First-principles data

According to r2SCAN, monoclinic SbPS4 (antimony thiophosphate) [C2] has a r2SCAN electronic dielectric constant of 7.47.

According to r2SCAN, orthorhombic K2AgInP2 [Ibam] has a r2SCAN electronic dielectric constant of 7.61.

According to r2SCAN, trigonal TlTbF4 [P3m1] has a r2SCAN electronic dielectric constant of 2.80.

At the r2SCAN level, monoclinic HfSnO4 [C2/c] shows a r2SCAN electronic dielectric constant of 4.53.

At the r2SCAN level, monoclinic BaPbAl4O8 [P21] shows a r2SCAN electronic dielectric constant of 3.21.

At the r2SCAN level, monoclinic KVWO6 [Cc] shows a r2SCAN electronic dielectric constant of 4.59.

According to r2SCAN, tetragonal SrCaO2 [P4/mmm] has a r2SCAN electronic dielectric constant of 3.53.

At the r2SCAN level, sulvanite-type Cu3TaSe4 [P-43m] shows a r2SCAN electronic dielectric constant of 6.80.

At the r2SCAN level, tetragonal Cs2HgSiTe4 [I-42m] shows a r2SCAN electronic dielectric constant of 6.20.

According to r2SCAN, kesterite-type copper zinc germanium selenide has a r2SCAN electronic dielectric constant of 11.86.

At the r2SCAN level, hexagonal WMoSe2S2 [P-6m2] shows a r2SCAN electronic dielectric constant of 12.25.

According to r2SCAN, monoclinic Ca4MgAl10C10 [C2/m] has a r2SCAN electronic dielectric constant of 7.91.